Simulation summary

We ran DFT-PBEsol on Cu2IrZn intermetallic (P4/mmm, tetragonal) and found that its formation energy per atom is -0.07 eV per atom.
We ran PET-OMat-S (machine-learned potential) on the vanadium titanium boride VTiB2 (Amm2, orthorhombic) (at 10 GPa) and found that its volume per atom is 9.4 Å^3/atom.
When V2Ni3 intermetallic (I4/mmm, tetragonal) is calculated with DFT (r2SCAN), the mean density of states in a window of roughly ±0.2 eV centred on EF is 0.959 states/eV per atom.
When the potassium magnesium arsenide KMg4As3 (R-3m, rhombohedral) is calculated with PBEsol+D3 (remark: without LO-TO splitting), the highest phonon wavenumber at q = 0 (without LO–TO splitting) is 358 cm⁻¹.
We ran AM05 on the potassium palladium platinum sulfide K4PdPtS4 (Cm, monoclinic) and found that its volume per atom is 24.9 Å^3/atom.
We ran DFT (r2SCAN) on B4PAsSb2 (Amm2, orthorhombic) (-0.75% biaxial strain in the (010) plane) and found that its a is 3.472 Å, its cell length b is 7.012 Å, its c lattice constant is 9.905 Å, its density is 5.407 g/cm³, its average nearest-neighbor distance is 2.080 Å and its minimum first-shell coordination distance d_min of Sb is 2.202 Å.
When Ga2Al2N3P (P3m1, trigonal) (on the lattice of In2Al2N3P) is calculated with hybrid DFT (HSE06), the theoretical Eg is 0.00 eV.
When SrPbF4 (R-3m) is calculated with DFT (r2SCAN), the formation energy per atom is -3.42 eV per atom.
We ran HSE06+D3(BJ) on AuAsCO (P21/m, monoclinic) (on the lattice of AgAsCO) and found that its theoretical direct gap Eg,dir is 1.754 eV.
We ran HSE06+D3(BJ) on mercurous nitrite (HgNO2) (P21/c, monoclinic) (at 1.5 GPa) (remark: doubtful: it relaxed to a cell whose proportions differ from the given one's by over 8%) and found that its volume per atom is 16.0 Å^3/atom.
When the lanthanum aluminum telluride La2AlTe (P4/mmm, tetragonal) is calculated with HISS, the volume per atom is 33.5 Å^3/atom.
When the calcium zinc aluminum selenide CaZn2Al2Se6 (P1, triclinic) is calculated with r2SCAN+D3(BJ) (remark: doubtful: it includes the strain energy of another functional's geometry), the formation energy per atom is -1.09 eV per atom.
We ran DFT (r2SCAN) on Ta2HfW5 intermetallic (Pmm2, orthorhombic) and found that its density is 17.64 g/cm³, its average nearest-neighbor distance is 2.639 Å, its a is 5.141 Å, its cell length b is 5.152 Å, its c lattice constant is 5.187 Å and its average of the 14 shortest interatomic distances from the Hf site is 3.000 Å.
We ran r2SCAN+D3(BJ)-ATM on K6Au2Se3S (R3, rhombohedral) (remark: doubtful) and found that its directionally averaged hole effective mass (harmonic mean) is 2.665 m₀.
We ran hybrid DFT (HSE06) on Ir2Hg5 intermetallic (C2/m, monoclinic) and found that its volume per atom is 22.3 Å^3/atom.
We ran DFT (r2SCAN) on SrLaAuGa (F-43m) and found that its mean density of states in a window of roughly ±0.2 eV centred on EF is 0.689 states/eV per atom and its Fermi-surface average of vF is 4.682 10⁵ m/s.
When ferroelectric orthorhombic zirconia (+3.6% shear strain between [001] and [010]) is calculated with DFT (r2SCAN), the εs is 26.2. In the lab, unstrained ZrO2 (phase not stated) shows a static permittivity of 25.
We ran HSE12s on germanium (Ge) (P21/m, monoclinic) and found that its theoretical direct gap Eg,dir is 0.528 eV.
We ran r2SCAN+rVV10 on HfSi3C4 (R3m, rhombohedral) (remark: doubtful: it includes the strain energy of another functional's geometry) and found that its formation energy per atom is -0.22 eV per atom.
When Mo2PtNi intermetallic (Pmmm, orthorhombic) is calculated with TM, the volume per atom is 14.0 Å^3/atom.
When the calcium magnesium antimonide CaMg2Sb2 (P-3m1, trigonal) (at 6 GPa) is calculated with DFT-PBEsol (remark: without LO-TO splitting), the highest phonon wavenumber at q = 0 (without LO–TO splitting) is 276 cm⁻¹.
We ran DFT (r2SCAN) on the scandium niobium vanadium silicide Sc4NbV3Si4 (I-42m, tetragonal) and found that its volume per atom is 17.1 Å^3/atom.
When ScHfNi2 intermetallic (Cmmm, orthorhombic) is calculated with hybrid DFT (HSE06), the mean density of states in a window of roughly ±0.4 eV centred on EF is 0.578 states/eV per atom.
When Ti5Co intermetallic (P4/mmm, tetragonal) is calculated with AM05, the net magnetic moment μ is 0.00 Bohr magnetons per atom.